Calculated properties

formula; space group; system; functional; remark; result
PrZn3MnN4; P2_1/m, no. 11; -; DFT (r2SCAN); 4f moments left out; "largest site-resolved magnetic moment 2.95 Bohr magnetons; μ0M 0.00 T; modulus of the electron spin polarization P(EF) 0.00 %; E(lowest non-FM order) − E(FM) -244 meV per magnetic atom"
LaPrAl2O6; I-42m, no. 121; plane: (0 0 1), along: 1 0 0; DFT (r2SCAN); -; "theoretical shear strength of the (001) planes in the a direction 35.4 GPa; shear strain corresponding to the ideal shear strength 35 %"
NbTcCo; Imma, no. 74; -; DFT (r2SCAN); -; volume 14.5 Å³/atom
Zn2Fe7O12; C2/m, no. 12; -; r2SCAN+U; -; "ρ_calc 5.29 g/cc; E_compound − E_competing phases 12 meV/atom"
CuIn2GeO6; C2/c, no. 15; -; r2SCAN+rVV10; -; enthalpy of formation -1.67 eV atom⁻¹
Hf2Cr; P4/nmm; -; r2SCAN+rVV10; -; enthalpy of formation 0.46 eV atom⁻¹
Cu3GaO3; P1, no. 1; -; DFT (r2SCAN); -; magnetic moment per atom 0.04 Bohr magnetons per atom
ReMn3C; Pm-3m; -; DFT (r2SCAN); -; magnetic moment per atom 0.00 Bohr magnetons per atom
Cu2MgGeSe4; Pmn2_1, no. 31; -; r2SCAN+rVV10; -; "modulus of rigidity 24 GPa; Young's modulus E 64 GPa"
InRuO4; Cmmm; -; DFT (r2SCAN); -; volume 11.9 Å³/atom
TiVO4(NO3); P2_1/c, no. 14; -; r2SCAN+rVV10; -; volume 13.1 Å³/atom
Cs4CuGaSe4; I222, no. 23; -; r2SCAN+rVV10; -; volume 34.7 Å³/atom